First-principles data

CaCoS2O8 [C2/m, no. 12] was studied in r2SCAN+rVV10, where its enthalpy of formation equals -2.0 eV per atom.